Relaxed structures from a DFT study of the reaction O-H* + Ti(OiPr)4 → O-Ti(OiPr)3* + iPrOH (first ligand exchange) on hydroxylated wurtzite ZnO(10-10), with 3.0 terminal OH, 3.0 bridging OH and 3.0 H2O per nm²

They can include metastable forms and reference structures, such as a clean host or a free molecule. Learned potentials proposed many of the starting structures, and made any amorphous part.

A slab (C12H60O84TiZn64), relaxed in r2SCAN+rVV10 with the first 88 atoms held:
221
Lattice="12.9027 0 0 0 10.3924 0 0 0 32.5" pbc="T T F"
H 1.854 4.167 6.003
H 8.318 4.17 6.008
H 1.847 9.373 6
H 8.319 9.37 6.008
H 6.069 4.037 6.57
H 12.515 4.037 6.569
H 6.075 9.238 6.571
H 12.517 9.236 6.568
O 1.286 4.003 6.761
O 5.088 4.026 6.765
O 7.744 4.007 6.762
O 11.533 4.026 6.764
O 1.282 9.206 6.76
O 5.092 9.226 6.764
O 7.747 9.205 6.763
O 11.533 9.224 6.76
H 4.942 3.122 7.176
H 11.389 3.121 7.174
H 4.946 8.321 7.171
H 11.388 8.32 7.169
H 1.544 2.453 7.562
H 7.999 2.456 7.565
H 1.546 7.647 7.561
H 8.002 7.651 7.565
O 4.84 1.925 8.349
O 11.291 1.925 8.347
Zn 1.596 5.087 8.326
Zn 8.048 5.091 8.327
O 4.841 7.121 8.347
O 11.292 7.121 8.347
Zn 1.595 10.286 8.326
Zn 8.048 10.287 8.33
Zn 4.858 0.016 8.388
Zn 11.307 0.016 8.384
O 1.598 1.899 8.387
O 8.049 1.902 8.389
Zn 4.857 5.212 8.388
Zn 11.308 5.212 8.388
O 1.599 7.095 8.386
O 8.051 7.097 8.39
Zn 3.285 2.573 9.286
Zn 6.37 2.577 9.334
Zn 9.738 2.574 9.289
Zn 12.822 2.575 9.333
O 3.223 4.545 9.29
O 9.675 4.546 9.292
Zn 3.287 7.769 9.285
Zn 6.372 7.772 9.333
Zn 9.739 7.77 9.288
Zn 12.823 7.772 9.332
O 3.223 9.742 9.289
O 9.676 9.742 9.292
O 0.008 4.541 9.365
O 6.46 4.542 9.366
O 0.007 9.737 9.365
O 6.46 9.737 9.367
O 3.217 1.942 11.145
O 9.669 1.943 11.146
O 3.217 7.139 11.144
O 9.669 7.139 11.147
O 0 1.941 11.18
O 6.451 1.942 11.181
Zn 0.002 5.164 11.217
Zn 3.221 5.161 11.169
Zn 6.453 5.164 11.218
Zn 9.673 5.161 11.171
O 0 7.138 11.18
O 6.451 7.138 11.181
Zn 0.001 10.359 11.217
Zn 3.221 10.357 11.169
Zn 6.452 10.36 11.218
Zn 9.673 10.357 11.171
Zn 1.617 2.58 12.08
Zn 4.825 2.575 12.082
Zn 8.068 2.58 12.08
Zn 11.278 2.576 12.082
O 1.624 4.546 12.136
O 4.824 4.545 12.131
O 8.075 4.546 12.136
O 11.277 4.545 12.132
Zn 1.617 7.776 12.079
Zn 4.826 7.771 12.081
Zn 8.068 7.777 12.08
Zn 11.279 7.772 12.082
O 1.623 9.742 12.136
O 4.824 9.74 12.131
O 8.075 9.743 12.136
O 11.276 9.74 12.132
O 8.056 7.154 13.939
Zn 8.064 0.002 13.981
O 1.606 1.964 13.957
O 4.834 1.964 13.957
O 8.051 1.967 13.952
O 11.293 1.96 13.957
Zn 1.614 5.187 13.995
Zn 4.818 5.18 13.996
Zn 8.053 5.187 13.988
Zn 11.295 5.181 13.983
O 1.616 7.156 13.961
O 4.824 7.154 13.966
O 11.299 7.152 13.953
Zn 1.62 10.383 13.989
Zn 4.834 10.381 13.98
Zn 11.293 10.381 13.98
Zn 3.22 2.614 14.877
Zn 6.447 2.58 14.909
Zn 9.67 2.583 14.877
Zn 12.901 2.579 14.911
O 0.003 4.555 14.93
O 6.444 4.554 14.915
O 9.672 4.554 14.894
Zn 0.006 7.772 14.902
Zn 3.215 7.75 14.934
Zn 6.452 7.786 14.876
Zn 9.669 7.782 14.858
O 0.003 9.748 14.91
O 3.227 9.725 14.898
O 6.455 9.763 14.91
O 9.672 9.754 14.897
O 3.208 4.588 14.975
Zn 3.325 0.006 16.725
Zn 9.741 0.003 16.739
O 3.238 1.969 16.713
O 9.657 1.966 16.728
Zn 9.743 5.187 16.736
O 6.482 7.159 16.731
O 9.668 7.151 16.701
Zn 6.407 0.003 16.766
O 6.456 1.972 16.785
O 12.881 1.963 16.79
Zn 6.378 5.192 16.769
Zn 12.837 5.171 16.791
O 0.011 7.143 16.776
O 3.201 7.151 16.831
Zn 12.827 10.387 16.762
Zn 3.257 5.175 16.869
Zn 11.27 7.84 17.636
O 1.63 9.751 17.623
Zn 1.629 2.456 17.731
Zn 4.833 2.648 17.708
Zn 11.258 2.631 17.714
O 8.066 4.522 17.687
O 11.271 4.544 17.734
Zn 8.077 7.69 17.744
Zn 4.877 7.835 17.678
O 4.855 9.739 17.703
O 8.073 9.704 17.69
O 11.28 9.741 17.711
Zn 8.07 2.521 17.768
O 1.57 4.465 17.762
O 4.848 4.554 17.754
Zn 1.605 7.762 17.766
H 8.136 5.091 18.503
H 1.689 10.298 18.46
H 8.114 10.255 18.516
H 1.379 4.69 18.721
H 4.772 0.521 18.853
H 11.158 0.511 18.883
H 11.197 5.744 18.852
H 4.972 5.781 18.965
O 1.997 1.333 19.266
O 4.619 1.418 19.285
O 8.358 1.429 19.33
O 11.01 1.409 19.311
O 8.433 6.623 19.311
O 5.148 6.705 19.294
O 11.077 6.656 19.272
H 3.628 1.416 19.458
H 10.028 1.427 19.507
H 10.101 6.681 19.503
H 0.28 6.925 19.581
O 1.188 7.269 19.597
H 0.107 3.008 19.921
H 3.356 9.262 19.939
H 7.778 6.727 20.007
H 4.473 6.936 20.023
H 1.471 1.472 20.058
H 7.777 1.598 20.077
H 5.754 4.104 20.27
O 0.781 4.888 20.296
H 11.041 4.365 20.437
H 5.668 8.87 20.737
C 0.173 3.699 20.778
O 3.416 7.494 20.98
C 3.513 8.91 20.972
O 3.396 4.91 21.122
Ti 2.041 6.153 21.058
C 11.65 3.955 21.242
C 5.543 3.866 21.315
H 5.117 2.862 21.351
C 4.92 9.294 21.411
H 5.04 10.378 21.412
H 1.457 9.306 21.496
H 2.023 2.883 21.563
H 11.198 3.017 21.568
H 11.774 6.973 21.822
H 2.582 0.231 21.885
C 0.989 3.031 21.877
H 6.483 3.872 21.872
C 4.575 4.876 21.912
H 5.034 5.875 21.881
C 2.458 9.539 21.863
H 0.542 2.07 22.148
H 11.642 4.658 22.077
H 5.105 8.912 22.418
H 12.375 8.45 22.595
O 1.321 6.462 22.662
H 1.006 3.661 22.771
C 12.025 7.432 22.78
H 2.557 9.154 22.881
H 3.778 3.552 23.418
C 4.23 4.545 23.356
H 11.118 7.485 23.387
C 0.196 6.633 23.5
H 12.71 5.631 23.73
H 3.523 5.273 23.756
H 5.129 4.554 23.977
H 1.012 8.298 24.596
C 0.638 7.292 24.795
H 1.432 6.714 25.269
H 12.702 7.366 25.49

A slab (C12H60O84TiZn64), relaxed in r2SCAN+rVV10 with the first 88 atoms held:
221
Lattice="12.9027 0 0 0 10.3924 0 0 0 32.5" pbc="T T F"
H 1.854 4.167 6.003
H 8.318 4.17 6.008
H 1.847 9.373 6
H 8.319 9.37 6.008
H 6.069 4.037 6.57
H 12.515 4.037 6.569
H 6.075 9.238 6.571
H 12.517 9.236 6.568
O 1.286 4.003 6.761
O 5.088 4.026 6.765
O 7.744 4.007 6.762
O 11.533 4.026 6.764
O 1.282 9.206 6.76
O 5.092 9.226 6.764
O 7.747 9.205 6.763
O 11.533 9.224 6.76
H 4.942 3.122 7.176
H 11.389 3.121 7.174
H 4.946 8.321 7.171
H 11.388 8.32 7.169
H 1.544 2.453 7.562
H 7.999 2.456 7.565
H 1.546 7.647 7.561
H 8.002 7.651 7.565
O 4.84 1.925 8.349
O 11.291 1.925 8.347
Zn 1.596 5.087 8.326
Zn 8.048 5.091 8.327
O 4.841 7.121 8.347
O 11.292 7.121 8.347
Zn 1.595 10.286 8.326
Zn 8.048 10.287 8.33
Zn 4.858 0.016 8.388
Zn 11.307 0.016 8.384
O 1.598 1.899 8.387
O 8.049 1.902 8.389
Zn 4.857 5.212 8.388
Zn 11.308 5.212 8.388
O 1.599 7.095 8.386
O 8.051 7.097 8.39
Zn 3.285 2.573 9.286
Zn 6.37 2.577 9.334
Zn 9.738 2.574 9.289
Zn 12.822 2.575 9.333
O 3.223 4.545 9.29
O 9.675 4.546 9.292
Zn 3.287 7.769 9.285
Zn 6.372 7.772 9.333
Zn 9.739 7.77 9.288
Zn 12.823 7.772 9.332
O 3.223 9.742 9.289
O 9.676 9.742 9.292
O 0.008 4.541 9.365
O 6.46 4.542 9.366
O 0.007 9.737 9.365
O 6.46 9.737 9.367
O 3.217 1.942 11.145
O 9.669 1.943 11.146
O 3.217 7.139 11.144
O 9.669 7.139 11.147
O 0 1.941 11.18
O 6.451 1.942 11.181
Zn 0.002 5.164 11.217
Zn 3.221 5.161 11.169
Zn 6.453 5.164 11.218
Zn 9.673 5.161 11.171
O 0 7.138 11.18
O 6.451 7.138 11.181
Zn 0.001 10.359 11.217
Zn 3.221 10.357 11.169
Zn 6.452 10.36 11.218
Zn 9.673 10.357 11.171
Zn 1.617 2.58 12.08
Zn 4.825 2.575 12.082
Zn 8.068 2.58 12.08
Zn 11.278 2.576 12.082
O 1.624 4.546 12.136
O 4.824 4.545 12.131
O 8.075 4.546 12.136
O 11.277 4.545 12.132
Zn 1.617 7.776 12.079
Zn 4.826 7.771 12.081
Zn 8.068 7.777 12.08
Zn 11.279 7.772 12.082
O 1.623 9.742 12.136
O 4.824 9.74 12.131
O 8.075 9.743 12.136
O 11.276 9.74 12.132
O 11.285 7.143 13.942
O 8.044 7.153 13.941
O 1.606 1.962 13.954
O 4.839 1.964 13.955
O 8.05 1.966 13.952
O 11.294 1.961 13.955
Zn 1.612 5.183 14
Zn 4.827 5.182 13.993
Zn 8.056 5.186 13.99
Zn 11.308 5.172 13.994
O 1.615 7.152 13.953
O 4.826 7.155 13.964
Zn 1.617 10.382 13.99
Zn 4.836 10.381 13.981
Zn 8.062 10.391 13.984
Zn 11.288 10.383 13.979
Zn 0 2.578 14.912
Zn 3.219 2.606 14.874
Zn 6.449 2.585 14.91
Zn 9.669 2.58 14.877
O 9.675 4.55 14.894
O 6.447 4.561 14.93
Zn 3.213 7.755 14.924
Zn 6.448 7.782 14.893
Zn 9.663 7.777 14.855
Zn 12.897 7.769 14.877
O 3.228 9.729 14.894
O 9.671 9.75 14.899
O 12.901 9.747 14.901
O 6.455 9.76 14.915
O 0.014 4.552 14.956
O 3.218 4.58 14.959
Zn 3.31 0.006 16.726
O 3.231 1.972 16.714
O 9.661 1.96 16.727
Zn 9.752 5.18 16.736
O 9.644 7.143 16.698
O 12.873 7.13 16.729
Zn 9.747 10.389 16.744
Zn 6.402 0.008 16.766
O 6.456 1.979 16.788
O 12.885 1.953 16.784
Zn 3.274 5.169 16.842
Zn 6.376 5.196 16.789
Zn 12.873 5.165 16.84
O 3.195 7.145 16.813
O 6.454 7.166 16.759
Zn 12.829 10.372 16.762
Zn 11.252 7.825 17.619
O 1.626 9.706 17.597
Zn 1.62 2.465 17.739
Zn 11.267 2.622 17.706
Zn 4.828 2.661 17.694
O 8.071 4.521 17.69
O 11.278 4.532 17.737
Zn 1.575 7.719 17.728
Zn 8.064 7.696 17.75
Zn 4.84 7.855 17.685
O 8.071 9.708 17.688
O 11.281 9.728 17.718
O 4.849 9.758 17.709
Zn 8.076 2.516 17.766
O 1.622 4.472 17.797
O 4.846 4.567 17.783
H 1.674 10.266 18.435
H 8.137 5.081 18.509
H 8.12 10.258 18.514
H 4.783 0.532 18.842
H 1.718 4.774 18.758
H 11.174 5.705 18.839
H 11.183 0.524 18.909
H 4.879 5.815 19.002
O 1.926 1.257 19.224
O 4.616 1.429 19.275
O 8.382 1.425 19.327
O 11.035 1.425 19.324
O 8.428 6.634 19.317
O 11.059 6.62 19.261
O 5.031 6.743 19.334
H 3.634 1.394 19.447
H 10.05 1.439 19.513
H 10.082 6.661 19.493
H 0.044 7.121 19.521
O 1.011 7.105 19.457
H 3.064 3.275 19.947
H 1.372 1.381 20
H 7.813 6.765 20.045
H 7.814 1.591 20.084
H 4.386 6.965 20.065
O 2.178 5.038 20.348
H 12.533 8.942 20.32
C 2.839 3.874 20.838
H 5.211 9.454 20.826
H 4.84 4.72 20.876
H 3.606 10.174 20.995
O 3.363 7.581 21.18
H 0.937 2.943 21.28
Ti 1.753 6.669 21.299
C 12.547 8.925 21.424
H 12.573 0.695 21.512
C 4.162 4.169 21.529
H 10.473 9.53 21.526
C 4.416 9.689 21.539
H 10.728 7.775 21.601
H 1.277 10.314 21.564
C 1.922 3.064 21.74
H 4.648 3.226 21.792
H 2.349 2.077 21.935
O 0.454 7.872 21.875
C 11.12 8.741 21.921
C 0.241 10.24 21.901
C 3.909 8.425 22.201
H 4.81 0 22.276
H 5.793 7.383 22.27
H 3.998 4.746 22.439
H 1.785 3.573 22.693
H 3.097 8.681 22.894
O 1.844 5.928 22.953
C 4.99 7.674 22.954
H 11.094 8.784 23.013
H 0.236 10.286 22.993
H 12.539 4.523 23.422
H 4.579 6.773 23.412
H 12.131 6.247 23.495
H 5.417 8.301 23.739
C 12.64 5.434 24.014
C 1.206 5.788 24.203
H 0.91 7.895 24.49
H 1.706 4.959 24.728
H 12.159 5.273 24.981
C 1.388 7.065 25.011
H 2.449 7.29 25.133
H 0.941 6.961 26.002

A slab (C12H60O84TiZn64), relaxed in r2SCAN+rVV10 with the first 88 atoms held:
221
Lattice="12.9027 0 0 0 10.3924 0 0 0 32.5" pbc="T T F"
H 1.854 4.167 6.003
H 8.318 4.17 6.008
H 1.847 9.373 6
H 8.319 9.37 6.008
H 6.069 4.037 6.57
H 12.515 4.037 6.569
H 6.075 9.238 6.571
H 12.517 9.236 6.568
O 1.286 4.003 6.761
O 5.088 4.026 6.765
O 7.744 4.007 6.762
O 11.533 4.026 6.764
O 1.282 9.206 6.76
O 5.092 9.226 6.764
O 7.747 9.205 6.763
O 11.533 9.224 6.76
H 4.942 3.122 7.176
H 11.389 3.121 7.174
H 4.946 8.321 7.171
H 11.388 8.32 7.169
H 1.544 2.453 7.562
H 7.999 2.456 7.565
H 1.546 7.647 7.561
H 8.002 7.651 7.565
O 4.84 1.925 8.349
O 11.291 1.925 8.347
Zn 1.596 5.087 8.326
Zn 8.048 5.091 8.327
O 4.841 7.121 8.347
O 11.292 7.121 8.347
Zn 1.595 10.286 8.326
Zn 8.048 10.287 8.33
Zn 4.858 0.016 8.388
Zn 11.307 0.016 8.384
O 1.598 1.899 8.387
O 8.049 1.902 8.389
Zn 4.857 5.212 8.388
Zn 11.308 5.212 8.388
O 1.599 7.095 8.386
O 8.051 7.097 8.39
Zn 3.285 2.573 9.286
Zn 6.37 2.577 9.334
Zn 9.738 2.574 9.289
Zn 12.822 2.575 9.333
O 3.223 4.545 9.29
O 9.675 4.546 9.292
Zn 3.287 7.769 9.285
Zn 6.372 7.772 9.333
Zn 9.739 7.77 9.288
Zn 12.823 7.772 9.332
O 3.223 9.742 9.289
O 9.676 9.742 9.292
O 0.008 4.541 9.365
O 6.46 4.542 9.366
O 0.007 9.737 9.365
O 6.46 9.737 9.367
O 3.217 1.942 11.145
O 9.669 1.943 11.146
O 3.217 7.139 11.144
O 9.669 7.139 11.147
O 0 1.941 11.18
O 6.451 1.942 11.181
Zn 0.002 5.164 11.217
Zn 3.221 5.161 11.169
Zn 6.453 5.164 11.218
Zn 9.673 5.161 11.171
O 0 7.138 11.18
O 6.451 7.138 11.181
Zn 0.001 10.359 11.217
Zn 3.221 10.357 11.169
Zn 6.452 10.36 11.218
Zn 9.673 10.357 11.171
Zn 1.617 2.58 12.08
Zn 4.825 2.575 12.082
Zn 8.068 2.58 12.08
Zn 11.278 2.576 12.082
O 1.624 4.546 12.136
O 4.824 4.545 12.131
O 8.075 4.546 12.136
O 11.277 4.545 12.132
Zn 1.617 7.776 12.079
Zn 4.826 7.771 12.081
Zn 8.068 7.777 12.08
Zn 11.279 7.772 12.082
O 1.623 9.742 12.136
O 4.824 9.74 12.131
O 8.075 9.743 12.136
O 11.276 9.74 12.132
O 8.051 7.154 13.939
Zn 8.061 -0.001 13.984
O 1.605 1.962 13.953
O 4.835 1.959 13.955
O 8.051 1.966 13.95
O 11.295 1.958 13.955
Zn 1.616 5.19 13.991
Zn 4.831 5.184 13.99
Zn 8.054 5.187 13.988
Zn 11.293 5.184 13.981
O 1.615 7.158 13.959
O 4.818 7.158 13.969
O 11.298 7.155 13.952
Zn 1.618 10.383 13.991
Zn 4.827 10.376 13.986
Zn 11.295 10.38 13.983
Zn 0 2.571 14.913
Zn 3.218 2.598 14.881
Zn 6.446 2.58 14.909
Zn 9.669 2.58 14.876
O 0.005 4.549 14.916
O 3.218 4.575 14.943
O 6.448 4.555 14.92
O 9.673 4.552 14.89
Zn 0.006 7.78 14.901
Zn 3.21 7.758 14.945
Zn 6.449 7.784 14.885
Zn 9.666 7.782 14.858
O 3.219 9.731 14.915
O 0.006 9.757 14.923
O 6.453 9.76 14.911
O 9.673 9.754 14.898
Zn 9.746 0.001 16.742
O 3.215 1.951 16.717
O 9.662 1.965 16.726
Zn 9.738 5.185 16.731
O 9.659 7.148 16.698
O 6.472 7.159 16.74
O 6.456 1.966 16.783
O 12.893 1.959 16.792
Zn 3.307 5.195 16.808
Zn 6.385 5.192 16.78
Zn 12.826 5.19 16.76
O 0 7.155 16.766
O 3.187 7.163 16.84
Zn 3.295 10.377 16.757
Zn 6.398 10.389 16.768
Zn 12.844 10.377 16.785
Zn 11.261 7.839 17.637
Zn 4.821 2.635 17.687
Zn 11.267 2.627 17.71
O 1.601 4.491 17.696
O 4.849 4.538 17.74
O 8.072 4.517 17.69
O 11.279 4.54 17.716
Zn 8.071 7.689 17.75
Zn 4.868 7.835 17.704
O 1.616 9.698 17.704
O 4.849 9.743 17.713
O 8.073 9.702 17.685
O 11.282 9.741 17.719
Zn 1.623 2.479 17.752
Zn 8.071 2.514 17.765
Zn 1.583 7.696 17.842
H 8.14 5.084 18.508
H 1.667 10.271 18.521
H 8.118 10.25 18.511
H 1.568 4.927 18.569
H 11.16 5.713 18.813
H 4.763 0.532 18.873
H 11.173 0.525 18.901
H 4.941 5.788 18.985
O 11.068 6.626 19.246
O 1.953 1.388 19.298
O 4.608 1.434 19.291
O 8.377 1.425 19.326
O 11.022 1.426 19.318
O 8.432 6.619 19.312
O 5.092 6.711 19.314
H 3.622 1.438 19.473
H 10.037 1.437 19.506
O 1.155 6.731 19.483
H 10.097 6.668 19.496
H 0.197 6.603 19.578
H 3.324 9.298 19.894
H 12.593 3.818 20.047
H 7.794 6.732 20.024
H 4.338 6.961 19.997
H 1.402 1.562 20.067
H 7.803 1.579 20.081
H 4.975 3.922 20.558
O 3.291 7.48 20.842
O 3.168 4.756 20.938
C 3.381 8.892 20.92
H 5.545 8.861 20.896
C 12.564 3.996 21.14
H 10.672 5.048 21.079
H 10.529 3.289 21.286
Ti 1.99 6.087 21.284
H 1.271 9.216 21.288
C 4.366 4.171 21.44
O 0.399 5.153 21.43
H 12.694 1.871 21.54
C 4.735 9.269 21.506
H 4.851 10.352 21.548
H 3.476 2.205 21.557
H 1.351 2.753 21.632
C 11.111 4.173 21.556
C 2.237 9.476 21.732
H 2.315 0.172 21.766
C 0.282 2.799 21.847
H 5.394 6.051 21.785
C 4.038 2.892 22.189
C 5.13 5.144 22.326
H 4.956 2.39 22.502
H 4.821 8.858 22.515
H 11.055 4.309 22.639
H 6.046 4.671 22.688
H 2.265 9.086 22.749
H 0.17 2.907 22.929
O 1.949 6.592 23.033
H 3.446 3.119 23.079
H 4.517 5.424 23.186
H 0.134 5.928 23.694
C 1.079 6.301 24.111
H 0.376 8.339 24.252
H 1.861 4.312 24.381
C 0.82 7.578 24.894
C 1.701 5.215 24.973
H 1.756 7.969 25.299
H 2.664 5.549 25.366
H 0.137 7.386 25.725
H 1.05 4.966 25.814

A slab (C12H60O84TiZn64), relaxed in r2SCAN+rVV10 with the first 88 atoms held:
221
Lattice="12.9027 0 0 0 10.3924 0 0 0 32.5" pbc="T T F"
H 1.854 4.167 6.003
H 8.318 4.17 6.008
H 1.847 9.373 6
H 8.319 9.37 6.009
H 6.069 4.037 6.57
H 12.515 4.037 6.569
H 6.075 9.238 6.571
H 12.516 9.236 6.568
O 1.286 4.004 6.761
O 5.088 4.026 6.765
O 7.744 4.007 6.762
O 11.533 4.026 6.764
O 1.282 9.206 6.76
O 5.092 9.226 6.764
O 7.748 9.205 6.763
O 11.533 9.224 6.76
H 4.942 3.122 7.176
H 11.389 3.121 7.174
H 4.946 8.321 7.171
H 11.388 8.32 7.169
H 1.544 2.453 7.562
H 7.999 2.456 7.565
H 1.546 7.647 7.561
H 8.002 7.651 7.565
O 4.84 1.925 8.349
O 11.291 1.925 8.347
Zn 1.596 5.087 8.326
Zn 8.048 5.091 8.327
O 4.842 7.121 8.347
O 11.292 7.121 8.347
Zn 1.596 10.286 8.326
Zn 8.048 10.287 8.33
Zn 4.858 0.016 8.388
Zn 11.308 0.016 8.384
O 1.598 1.9 8.387
O 8.049 1.902 8.39
Zn 4.858 5.212 8.388
Zn 11.308 5.212 8.388
O 1.599 7.095 8.386
O 8.051 7.097 8.39
Zn 3.285 2.573 9.286
Zn 6.37 2.577 9.334
Zn 9.738 2.574 9.288
Zn 12.822 2.575 9.333
O 3.223 4.545 9.29
O 9.675 4.546 9.292
Zn 3.287 7.769 9.285
Zn 6.372 7.772 9.333
Zn 9.739 7.77 9.288
Zn 12.823 7.772 9.332
O 3.223 9.742 9.289
O 9.676 9.742 9.292
O 0.008 4.541 9.365
O 6.46 4.542 9.366
O 0.007 9.737 9.365
O 6.46 9.737 9.367
O 3.217 1.942 11.145
O 9.669 1.943 11.146
O 3.217 7.139 11.144
O 9.669 7.139 11.147
O 0 1.941 11.18
O 6.451 1.942 11.182
Zn 0.002 5.164 11.217
Zn 3.221 5.161 11.169
Zn 6.453 5.164 11.218
Zn 9.673 5.161 11.171
O 0 7.138 11.18
O 6.451 7.138 11.181
Zn 0.001 10.359 11.217
Zn 3.221 10.357 11.169
Zn 6.452 10.36 11.218
Zn 9.673 10.357 11.171
Zn 1.617 2.58 12.08
Zn 4.825 2.576 12.082
Zn 8.068 2.58 12.08
Zn 11.278 2.576 12.082
O 1.624 4.546 12.136
O 4.824 4.545 12.131
O 8.075 4.546 12.136
O 11.277 4.545 12.132
Zn 1.617 7.776 12.079
Zn 4.826 7.771 12.081
Zn 8.068 7.777 12.08
Zn 11.279 7.772 12.082
O 1.624 9.742 12.136
O 4.824 9.74 12.131
O 8.075 9.743 12.136
O 11.276 9.74 12.132
O 1.599 1.962 13.952
O 4.846 1.961 13.958
O 8.046 1.964 13.955
O 11.292 1.959 13.955
Zn 1.608 5.191 13.988
Zn 4.845 5.186 13.982
Zn 8.056 5.19 13.991
Zn 11.289 5.183 13.984
O 1.601 7.16 13.954
O 4.846 7.158 13.955
O 8.045 7.159 13.953
O 11.295 7.154 13.954
Zn 1.608 10.386 13.988
Zn 4.843 10.381 13.983
Zn 8.058 10.387 13.99
Zn 11.294 10.38 13.983
Zn 3.219 2.584 14.873
Zn 6.45 2.583 14.923
Zn 9.667 2.582 14.878
Zn 12.898 2.58 14.911
O 0.001 4.557 14.922
O 3.224 4.557 14.899
O 6.45 4.561 14.936
O 9.671 4.554 14.9
Zn 3.222 7.78 14.876
Zn 6.448 7.778 14.923
Zn 9.668 7.781 14.87
Zn 12.899 7.773 14.914
O 0.003 9.75 14.926
O 3.222 9.753 14.902
O 6.452 9.757 14.931
O 9.674 9.753 14.899
O 3.215 1.962 16.722
O 9.662 1.956 16.725
Zn 3.299 5.194 16.739
Zn 9.75 5.19 16.748
O 3.227 7.161 16.727
O 9.668 7.154 16.711
Zn 3.301 10.39 16.744
Zn 9.756 10.384 16.746
Zn 6.388 0.001 16.789
O 6.445 1.976 16.807
O 12.893 1.953 16.784
Zn 6.386 5.192 16.797
Zn 12.827 5.185 16.781
O 6.437 7.166 16.802
O 12.897 7.159 16.793
Zn 12.831 10.375 16.784
Zn 1.613 2.499 17.744
Zn 4.811 2.642 17.707
Zn 11.267 2.629 17.699
O 1.616 4.495 17.661
O 8.071 4.516 17.688
O 11.283 4.536 17.732
Zn 1.623 7.708 17.741
Zn 11.261 7.819 17.707
Zn 4.825 7.853 17.721
O 1.621 9.707 17.694
O 8.072 9.707 17.678
O 11.285 9.73 17.736
O 4.833 9.756 17.736
Zn 8.079 2.52 17.77
O 4.826 4.557 17.752
Zn 8.079 7.698 17.761
H 1.655 5.041 18.492
H 8.133 5.097 18.504
H 1.67 10.255 18.521
H 8.129 10.265 18.5
H 4.696 0.531 18.893
H 11.202 0.534 18.906
H 4.706 5.727 18.905
H 11.173 5.744 18.933
O 1.913 1.432 19.324
O 4.543 1.436 19.313
O 8.413 1.409 19.311
O 11.057 1.437 19.322
O 1.938 6.541 19.255
O 4.492 6.627 19.316
O 8.377 6.574 19.291
O 11.006 6.646 19.331
H 3.456 6.614 19.385
H 3.553 1.45 19.489
H 10.071 1.446 19.506
H 10.013 6.643 19.5
H 7.745 6.82 19.988
H 1.348 1.603 20.082
H 7.863 1.557 20.085
H 6.484 4.747 20.098
H 1.561 6.798 20.1
H 6.296 3.016 20.429
H 8.012 9.196 20.383
H 4.103 4.111 20.504
H 1.62 9.174 20.836
H 6.026 0.187 20.946
C 6.215 4.016 20.862
O 6.492 7.939 20.869
O 3.432 8.308 21.104
C 7.417 8.95 21.274
C 4.794 4.237 21.354
H 3.232 0.483 21.609
Ti 4.898 7.322 21.586
H 6.923 4.106 21.69
C 2.304 8.939 21.67
C 6.684 10.201 21.732
O 4.64 5.547 21.852
H 7.402 0.588 22.003
H 8.855 7.505 21.989
H 4.551 2.226 22.084
H 1.311 7.065 22.161
C 8.354 8.409 22.34
C 2.72 10.241 22.333
C 4.421 3.247 22.444
C 1.592 8.007 22.639
H 9.117 9.151 22.584
H 6.081 9.981 22.616
H 1.851 0.387 22.72
H 3.384 3.384 22.755
H 0.684 8.472 23.028
H 7.789 8.173 23.243
H 3.403 10.034 23.16
H 5.066 3.396 23.314
O 5.071 7.771 23.336
H 2.25 7.771 23.478
H 6.511 5.697 24.087
H 4.118 6.294 24.382
C 4.899 7.05 24.546
C 6.189 6.335 24.911
H 6.979 7.057 25.126
H 3.526 8.516 25.352
C 4.455 8.016 25.631
H 6.042 5.712 25.796
H 5.221 8.778 25.787
H 4.294 7.488 26.573
